compound; symmetry; system; theory; remark; result
titanium manganese telluride TiMnTe4; No. 164; -; r2SCAN+rVV10; -; "density of states within about 0.4 eV of the Fermi level 0.461 states/eV per atom; spin polarisation near the Fermi level 44.62 %; largest spin moment on one atom 3.627 μB"
PtPdSn4 intermetallic; No. 123; Cu_{Pt}, 1 of 4 replaced; HSE; -; density of states within about 0.4 eV of the Fermi level 0.307 states/eV per atom
TaW7 intermetallic; No. 115; -; SG4; -; "density of states within about 0.4 eV of the Fermi level 0.495 states/eV per atom; energy of mixing from Ta and W in the Pm-3n structure -24.17 meV/atom"
lanthanum scandium palladium oxide La2ScPdO6; No. 12; H_{i}^×, supercell of 30 atoms; r2SCAN+rVV10; doubtful: the average over energy may be far from the value at the Fermi level itself, and can even change the other way; density of states within about 0.4 eV of the Fermi level 0.166 states/eV per atom
Ni2Al; Pnma; -; r²SCAN; -; "density of states within about 0.4 eV of the Fermi level 0.604 states/eV per atom; shear modulus (Hill average) 74.42 GPa; Young's modulus (Hill average) 197.7 GPa; Poisson's ratio (Hill average) 0.328; longitudinal speed of sound in a polycrystal 6.389 km/s; transverse speed of sound in a polycrystal 3.233 km/s"
zirconium gallium carbide Zr4GaC; No. 124; -; r²SCAN; -; density of states within about 0.4 eV of the Fermi level 0.839 states/eV per atom
δ′-dititanium nitride; No. 141; Y_{Ti}, 1 of 20 replaced; r²SCAN; -; density of states within about 0.4 eV of the Fermi level 0.482 states/eV per atom
Ca2RhAl3 intermetallic; No. 194; Al_{Rh}^×, supercell of 36 atoms; r²SCAN; -; density of states within about 0.4 eV of the Fermi level 0.431 states/eV per atom
VW3S7Te; No. 1; Ta_{W} (next to 6 S), 1 of 6 replaced; rVV10; doubtful: it relaxed to a cell whose proportions differ from the given one's by over 8%; density of states within about 0.4 eV of the Fermi level 0.448 states/eV per atom
La8P4S3; No. 12; -; GGA-PBEsol; -; density of states within about 0.4 eV of the Fermi level 0.590 states/eV per atom
niobium molybdenum silicide Nb4MoSi3; No. 15; W_{Mo}, 1 of 4 replaced; r2SCAN+rVV10; -; density of states within about 0.4 eV of the Fermi level 0.544 states/eV per atom
La2Rh4ZnGa3; P-4m2; neutral Rh vacancy (site 2 of 3), 30-atom cell; r²SCAN; -; density of states within about 0.4 eV of the Fermi level 0.529 states/eV per atom
ZrTiCuAu3; Imm2; -; r²SCAN; -; "density of states within about 0.4 eV of the Fermi level 0.404 states/eV per atom; spin polarisation near the Fermi level 32.64 %; largest spin moment on one atom 0.776 μB; energy of mixing from Zr2CuAu3 and Ti2CuAu3 in the P4mm structure -7.011 meV/atom"
Mn2BaAs2O; No. 123; H_{i}^×, supercell of 24 atoms; GGA-PBEsol; -; "density of states within about 0.4 eV of the Fermi level 0.581 states/eV per atom; spin polarisation near the Fermi level -0.95 %; net spin moment of the cell 0.674 μB; largest spin moment on one atom 3.080 μB"
PuBr3; Cmcm; -; rVV10; doubtful; "density of states within about 0.4 eV of the Fermi level 1.224 states/eV per atom; spin polarisation near the Fermi level 100 %"
Ti2RuZn intermetallic; No. 123; Ga_{Zn}, 1 of 8 replaced; DFT-LDA; -; density of states within about 0.4 eV of the Fermi level 0.610 states/eV per atom